formula; symmetry; theory; remark; result
K3AgO; Pm-3m, cubic; HSE06; -; computed band gap 1.43 eV
CoBe2B2; Immm, orthorhombic; r²SCAN; -; formation energy -0.01 eV per atom
MgVO3; Cmcm; r²SCAN+rVV10; -; "largest atomic moment 0.71 μB; magnetisation 0.00 T; lead of parallel spins over the best other order -1 meV per magnetic atom"
CdNi2O3; P21/m, monoclinic; r²SCAN+U; -; formation energy -1.20 eV per atom
Co3MnF12; P-1, triclinic; r²SCAN+U; -; "spin polarisation of a current along its best direction 0.0 %; largest altermagnetic splitting 0.00 eV; mean altermagnetic splitting 0.000 eV"
monoclinic double perovskite Ba2NdNbO6; C2/m, monoclinic; r²SCAN; 4f moments left out; net magnetic moment 0.00 μB per atom
Li3P7; R3c, rhombohedral; r²SCAN; -; volume 22.2 Å³ per atom
CuGaS2; Cm, monoclinic; r²SCAN; -; net magnetic moment 0.00 μB per atom
CsTl3F4; Pm, monoclinic; G0W0 from r²SCAN (with r²SCAN's spin-orbit coupling added); -; "computed least direct gap by G0W0 with spin-orbit coupling 5.39 eV; computed excess of the least direct gap over the band gap by G0W0 with spin-orbit coupling 0.31 eV"
RhO(OH); Pmn21, orthorhombic; r²SCAN; -; volume 8.2 Å³ per atom
BeCN2; Pna21, orthorhombic; r²SCAN, from the elastic constants; -; "longitudinal sound speed of a polycrystal 14.93 km/s; shear sound speed of a polycrystal 9.66 km/s; Debye temperature from the elastic constants 1720 K"
CuNiCl3; R-3c, rhombohedral; r²SCAN; -; computed least direct gap 0.99 eV
BaCaSb; I4/mmm, tetragonal; r²SCAN+rVV10; -; "bulk modulus 32 GPa; shear modulus 23 GPa; Young's modulus 55 GPa"
Ba3Lu2O5Cl2; I4/mmm, tetragonal; HSE06; -; computed least direct gap 5.14 eV
RbZr2F9; P-3m1, trigonal; PBE; -; net magnetic moment 0.00 μB per atom
EuV2Os4Si2; I4/mmm, tetragonal; r²SCAN; -; net magnetic moment 0.00 μB per atom